r2SCAN+rVV10 gives 2 Sc_Mg + 2 Li_Mg in 16-formula-unit rock-salt MgO (stress-free C2/m structure, most stable ordering found, pseudocubic frame with a ≤ b ≤ c) (remark: not checked against measurements) a lattice parameter a of 4.191 Å, a lattice parameter b of 4.225 Å, a length of lattice vector c of 4.225 Å, a V/f.u. of 18.70 Å3 and a maximum deviation from 90° of the angles between lattice vectors of 0.1 °. rev-vdW-DF2 gives CH3CHCHNCH3 adsorbed on the Al/Cu-terminated (101) surface of θ-CuAl2 a smallest bond length between N of the adsorbate and Al of the surface of 1.91 Å, a smallest bond length between N of the adsorbate and Cu of the surface of 2.13 Å, a longest intra-adsorbate C-C bond length of 1.49 Å and a r_max(C–N), adsorbate-internal bonds of 1.48 Å. r2SCAN-D4//ωB97X-D3(BJ) gives the gas-phase dissociation ScCl3(PMe3) → ScCl3 + PMe3 (remark: not checked against measurements) a bond strength (BDE, 0 K) of 1.60 eV. r2SCAN ΔSCF on r2SCAN+rVV10 geometries gives a surface Hf atom (bonded to 3 O, 4 F and H; 2.2 Å below the adsorbate-free surface's top heavy atom) beside intact adsorbed SiHMe3 on F-terminated m-HfO2(-111) (18.3 F nm⁻²) (coverage 0.76 × 10¹⁴ cm⁻²) (remark: its lab check passed, but had no case like this; the surface is metastable, as it has a lower form; its calibration, in a metal, may not carry over; a bond of the surface opens; less sure for a transition metal in a compound) a Hf 4f7/2 binding energy (referenced to the vacuum level of the adsorbate-free surface, calibrated to one measured line) of 24.63 eV. LAK on r2SCAN geometries gives an O atom (bonded to 4 In; to 3 In without the defect; 3.95 Å from the defect) at interstitial H (charge -1; as a hydroxyl; nearest metals In at 2.5 Å, In at 2.6 Å, In at 2.6 Å, In at 2.7 Å and In at 3.0 Å) in In2O3 (amorphous) (remark: such values missed their lab check; a learned potential made the glass; it may ionize in a larger cell; metals trap two of the electrons, and in HSE06 such forms are almost never as stable as charge +1; includes a lasting rearrangement of the glass) a nuclear quadrupole coupling constant C_Q of ¹⁷O of -3.14 MHz. r2SCAN+rVV10 gives a free-standing (001) film of 6 cation layers cut from antipolar orthorhombic (Pbca) ZrO2 (indexed on a 10.1 × 5.3 × 5.1 Å cell, with 2 × (O replaced by 2 F) on each face per 53 Å² cell) (remark: not checked against measurements) a cation-plane spacing d(1–2), numbered from the outermost plane, mean of top and bottom of 2.476 Å, a cation-plane spacing d(2–3), numbered from the outermost plane, mean of top and bottom of 2.538 Å and a cation-plane spacing d(3–4), numbered from the outermost plane, mean of top and bottom of 2.534 Å. HSE06 hybrid DFT predicts that a Mg_Al-Ge_Al pair in AlN (charge +1, spin 1/2, about Cs symmetry, nucleus: Al with 4 N at 1.87 to 1.91 Å, 1.91 Å from the atom with the most spin, mean of 2 alike) (remark: the isotropic part lacks core polarization) has a principal ²⁷Al hyperfine coupling of smallest magnitude of -24.1 MHz, an intermediate-magnitude principal component of A(²⁷Al) of -26.6 MHz and a principal ²⁷Al hyperfine coupling of largest magnitude of -27.6 MHz. r2SCAN meta-GGA gives the recoil ejection of O from the surface of MgO(100) surface without adsorbates (1.41 nm² cell at 0 K, topmost O with 5 O-Mg bonds to the surface, kick at 50° from the outward normal and a random open azimuth) an average O-Mg bond length to the surface before the kick of 2.10 Å, an initial Bader charge of the O recoil atom of -1.67 e and a pre-recoil average Bader net charge of the magnesium atoms bonded to it of 1.67 e. DD-PBE0 on r2SCAN+rVV10 geometries predicts that NaCl-type CaO with 1 Mg substituted for Ca per 16 formula units (stress-free, space group Im-3m) (remark: not checked against measurements) has a theoretical bandgap of 6.3 eV. HSE06 on r2SCAN+rVV10 geometries predicts that antipolar orthorhombic (Pbca) HfO2 with Ca on 6.25% of the cation sites and compensating vacancies on 3.12% of the O sites (clamped to the polar phase's (001) plane at 0% biaxial strain, in its own lowest orientation, one quasi-random Hf30Ca2O62 cell) (remark: not checked against measurements) has an energy relative to the polar orthorhombic Pca2_1 film of -15.3 meV per formula unit. HSE06 ΔSCF on r2SCAN+rVV10 geometries gives a C atom (bonded to 3 H and C; one of 2 alike) of intact adsorbed AlMe2(OiPr) on β-Si3N4(0001) with 6.0 F and 6.0 NH per nm² (coverage 0.67 per nm²) (remark: not checked against measurements; at best metastable, as a reacted form is lower) a C 1s XPS chemical shift vs. C bonded to 3 H and one C in gaseous Me2Al(OiPr) of -0.78 eV. DD-PBE0 on HSE06 geometries predicts that Mn on Ga's site in β-Ga2O3 (C2/m) (charge -1, spin 5/2, on the Ga site with 6 O at a mean 2.00 Å, about Cs symmetry, nucleus: Ga with 4 O at 1.80 to 1.87 Å, 3.37 Å from the atom with the most spin, mean of 2 alike) has a CQ(⁶⁹Ga) of 20.8 MHz and an atomic spin population (Voronoi partitioning) of 0.005 electrons. r2SCAN meta-GGA predicts that an In atom (with a share of the trapped electrons; neighbours O at 2.19, 2.22, 2.23 and 2.27 Å; H at 2.06 Å; nearest metal In at 2.79 Å; 1.83 Å from the defect) at an O vacancy holding one H (charge -1; as H on metal; the missing O was bonded to 3 In and 1 Zn; nearest metals In at 1.8 Å, In at 2.1 Å, Zn at 2.2 Å, In at 2.3 Å and Ga at 3.2 Å) in amorphous InGaZnO_x (In/Ga/Zn molar ratio 2/1/1) (remark: such values missed their lab check, which had only other elements; a learned potential made the glass; it may ionize in a larger cell; metals trap two of the electrons, and in HSE06 such forms are almost never as stable as charge +1) has a ¹¹⁵In nuclear quadrupole coupling constant (C_Q) of -263 MHz and a ηQ of 0.43. r2SCAN+rVV10 on rev-vdW-DF2 geometries gives an ordered monolayer of the aminosilane C8H21NSi (O-H* + R-SiMe2(NMe2) → O-SiMe2R* + HNMe2, R = butyl) on hydroxylated rutile SnO2(110), with 4.7 terminal OH and 4.7 bridging OH per nm² (molecular coverage 3.11 nm⁻², 2 per periodic cell) (remark: this kind of calculation missed its lab check; sensitive to the slab's thickness; such changes were mostly too negative) a work function shift relative to the uncoated surface, from the vacuum potential step in the absence of band bending of -0.38 eV. rev-vdW-DF2 gives diffusion of the interstitial H along the coincidence interface of C54 TiSi2(001) with two sheets of graphene (matched at 1:4 surface cells, rotated by 0.1°, graphene strained by -2.8% and -3.4%, with a the shortest axis and c the longest) (remark: the same calculation in r2SCAN missed its lab check; an idealized interface) an Em along [110] of 0.76 eV, an activation energy for in-plane migration normal to [110] of 0.76 eV, a migration barrier along the easiest direction, referenced to bulk of 0.35 eV and a migration barrier in the easiest direction minus the bulk's, plus the segregation energy of -0.33 eV. r2SCAN+rVV10 predicts that Ruddlesden-Popper Sr4Ti3O10 with 1 Ca for Sr in 2 formula units (stress-free, space group P1, the ideal Ruddlesden-Popper cell's axes a ≤ b) (remark: not checked against measurements) has a lattice parameter a of 3.889 Å, a lattice parameter b of 3.892 Å, a length of lattice vector c of 27.875 Å, a V/f.u. of 210.94 Å3, a ⟨B–X–B⟩ angle (B = octahedral cation, X = bridging anion) of 174.5 ° and a maximum deviation from 90° of the angles between lattice vectors of 0.1 °. HSE06 hybrid DFT predicts that B_Ga in luzonite Ga0.75Al0.25As (alloy with ordered site occupancies) has an only stable charge state q of 0.00 e. r2SCAN+rVV10 on rev-vdW-DF2 geometries gives an ordered monolayer of the carboxylic acid C7HF5O2 (R-COOH → RCOO* + ½ H2, R = pentafluorophenyl) on pristine Co(0001) (remark: this kind of calculation missed its lab check) a SAM packing density with the lowest energy per adsorbate (2.72 vs 3.17 vs 3.81) of 3.81 molecules/nm². optB86b-vdW on r2SCAN geometries predicts that Mn_O in IrO2 (P42/mnm, tetragonal) (remark: not checked against measurements) has a solution energy of Mn relative to bulk Mn and O2 of 4.29 eV. LAK on r2SCAN geometries predicts that Zn2SnO4 (P4122) doped with 3.1×10^21 cm^-3 Ge on Sn sites (25% substitution) (periodic charge-neutral doping, pristine r2SCAN lattice constants, SOC not included) (remark: the same calculation in HSE06 missed its lab check; other states lie between the host-like edges) has a theoretical ΔEg on doping (host-like band edges) of -0.067 eV. r2SCAN meta-GGA predicts that Si-site Ge at the Si-core 90° partial (Shockley type, basal plane) in SiC (P63mc, hexagonal) (4H polytype, Burgers vector 1/3⟨1-100⟩, line along ⟨11-20⟩, glide plane (0001), core structure: glide set, with the single-period reconstruction, one defect per 12.3 Å of line) (remark: this method missed its lab check in Si) has a defect–dislocation interaction energy, attraction counted as positive, Fermi energy 0.51 eV above the valence band edge of 0.33 eV and a defect–dislocation interaction energy, attraction counted as positive, Fermi energy 2.07 eV above the valence band edge of 0.33 eV. harmonic transition-state theory on optB88-vdW//rev-vdW-DF2 predicts that the reaction CH2CHCH2* → CH2CCH2* + H* on Ni-terminated δ-Ni2Si(100) (axes b < a < c) precovered with 1.9 Cl per nm² (1.05 nm² cell) (remark: the same calculation in rev-vdW-DF2 missed its lab check on clean surfaces' barriers) has a log₁₀ of the forward rate constant kf (s⁻¹) at 200 °C of 0.1, a log₁₀ of the forward rate constant kf (s⁻¹) at 300 °C of 2.3 and a log₁₀ of the forward rate constant kf (s⁻¹) at 400 °C of 3.9. HSE06 hybrid DFT gives a Ge_Ga-Cd_Ga pair in GaN (lowest formation energy configuration for each q) (remark: not checked against measurements) an E(0/+1) - E_VBM of 0.15 eV, a pressure coefficient of the energy separation from the VBM up to the (+1/0) level of -3 meV/GPa and a pressure dependence of the (+1/0) level depth below EC, d(EC − ET)/dP of 42 meV/GPa. r2SCAN meta-GGA predicts that C at the Au Σ11 (113) symmetric tilt GB with [1-10] tilt axis (fcc) (area per solute atom of 0.71 nm²) (remark: only its sign was checked against measurements) has a ΔW_sep per solute atom (Rice-Wang), as-cleaved solute site, negative for embrittlement of -0.57 eV and an areal change in separation energy caused by the solute, with no solute rearrangement to other sites on the fracture surface of -0.13 J m-2.